DFT results

With rVV10, we obtain for Zr₃HfS₈ (space group P2/m) a formation energy of -1.70 eV/atom.
With PBEsol, we obtain for BiSc₅Te₄ (space group Immm) a formation energy of -1.08 eV/atom.
Calculations on Sn₂OFBr (space group Cmme) with MS-B86bl (remark: doubtful: it includes the strain energy of another functional's geometry) yield a formation energy of -1.27 eV/atom.
Calculations on Pd₃Co₄ (space group P3m1) with LDA (remark: doubtful: it includes the strain energy of another functional's geometry) yield a formation energy of 0.15 eV/atom.
Calculations on Ta4InSe4S4 (space group F-43m) with TM (remark: doubtful: it includes the strain energy of another functional's geometry) yield a formation energy of -0.91 eV/atom.
Calculations on CaPt2GaSi (space group P4/nmm) with TM (remark: doubtful: it includes the strain energy of another functional's geometry) yield a formation energy of -0.88 eV/atom.
With r²SCAN, we obtain for Au₁₂MoCr₂ (space group I4/m) a formation energy of 0.02 eV/atom.
Calculations on CsRb4Br5 (space group I4/mmm) with r2SCAN+SOC (remark: doubtful: it includes the strain energy of another functional's geometry) yield a formation energy of -2.08 eV/atom.
Calculations on CaPdZn2Ge (space group Imm2) with PET-OMAD-S (machine-learned potential) yield a formation energy of -0.49 eV/atom.
With HSE06, we obtain for a 2D sheet of Nb₂PtTe₆ (space group C2/m) (thickness 1 layer) (remark: doubtful: it includes the strain energy of another functional's geometry) a formation energy of -0.52 eV/atom.
Calculations on Cr₂MnTeO₈ (space group Cmmm) with PBEsol (remark: not the ground state) yield a formation energy of -1.63 eV/atom.
Calculations on NiCo₅Rh (space group R3m) with N12 (remark: doubtful: it includes the strain energy of another functional's geometry) yield a formation energy of 0.07 eV/atom.